First-principles data

According to HSE06 on r²SCAN geometries, 3C-SiC (F-43m) with P on 3.12% of the C sites (1.5×10²¹ cm⁻³) (periodic array of neutral dopants, at the undoped r2SCAN lattice, no spin-orbit coupling) (remark: this method missed its lab check) has a theoretical energy gap change due to doping, between the band edges of host character of -0.139 eV.
According to RPBE//rev-vdW-DF2, CH3C(O)CHC(CH2)O* → CH2C(O)CHC(CH2)O* + H* on Ru(10-15) (remark: not checked against measurements) has a reaction energy at infinite separation of the adsorbed species of -0.44 eV.
At the RPBE//rev-vdW-DF2 level, CH2NCH/TaSi2(10-12) (Si-terminated) (remark: the same calculation in rev-vdW-DF2 missed its lab check; the surface itself rearranges) shows a ΔEf (vs. CH4(g), NH3(g), H2(g)) of 3.14 eV.
At the HSE06-D3(BJ)//r²SCAN+rVV10 level, the reaction MoF6 → MoF5* + F* (opening one of the surface's Si-N bonds) on amorphous Si3N4 bearing 4.3 fluorine atoms and 4.3 NH groups per square nanometer (1.16 nm² cell) (remark: not checked against measurements; its edge-sharing tetrahedra may be unusually reactive; one patch of a glass that a learned potential made; the slab has a lower form) shows a reaction energy to the adsorbed products, relative to the separated reactants of -1.17 eV.